DFT results

When normal spinel Fe2ZnO4 is calculated with BLYP (remark: the highest of several), the long-wavelength LO phonon frequency ω_LO is 462 1/cm.
When perovskite CoKF3 is calculated with r2SCAN meta-GGA (remark: the highest of several; with PBEsol+U's ε∞), the long-wavelength LO phonon frequency ω_LO is 518 1/cm.
When sulvanite Cu3VS4 in P-43m is calculated with DFT (PBE) (remark: the highest of several), the long-wavelength LO phonon frequency ω_LO is 443 1/cm.
We ran DFT (PBE) on spinel ZnGa2O4 in Fd-3m (remark: the highest of several) and found that its long-wavelength LO phonon frequency ω_LO is 622 1/cm.
We ran BLYP on 1T-ZrS2 (remark: it relaxed far from the starting structure; the highest of several in any direction) and found that its long-wavelength LO phonon frequency ω_LO is 318 1/cm.
We ran r2SCAN meta-GGA on Li2GeO3 in Cmc2_1, #36 (remark: the highest of several in any direction) and found that its long-wavelength LO phonon frequency ω_LO is 922 1/cm.
When scheelite-type WBaO4 in I4_1/a, #88 is calculated with r²SCAN+D4 (remark: the highest of several in any direction), the long-wavelength LO phonon frequency ω_LO is 904 1/cm.
We ran RPBE on pyrochlore Ti2Y2O7 (remark: the highest of several) and found that its long-wavelength LO phonon frequency ω_LO is 679 1/cm.